Calculated properties

[DFT (PBEsol)] Lu2Te3 [R-3]: calculated smallest direct gap = 0.901 eV
[HSE06 hybrid DFT] CdGa2HfO6 [P-3m1], (10-10) surface, 5.9 Å film: calculated smallest direct gap = 3.126 eV
[HISS+SOC] Cs2GeBr6 [Fm-3m], (111) surface, 12.3 Å film: calculated smallest direct gap = 2.661 eV
[HSE06 hybrid DFT] SrPtO3 [R-3, no. 148]: calculated smallest direct gap = 3.145 eV
[HSE06 hybrid DFT] YbCeSe3(100) [Cmcm, no. 63], slab thickness = 4.0 Å: calculated smallest direct gap = 0.689 eV
[HSE06 hybrid DFT] silver permanganate [P2_1/c, no. 14]: calculated smallest direct gap = 2.083 eV
[HISS] AlP3, (10-11) thin film, around 10 angstroms thick, outermost aluminum swapped out for gallium: calculated smallest direct gap = 1.568 eV
[HISS] K2PtSb2(100) [Cmcm, no. 63], slab thickness = 13.8 Å (remark: doubtful: the cells may differ in a second way, such as a distortion that only some of them made, so their differences needn't come from the stated change): calculated smallest direct gap = 1.597 eV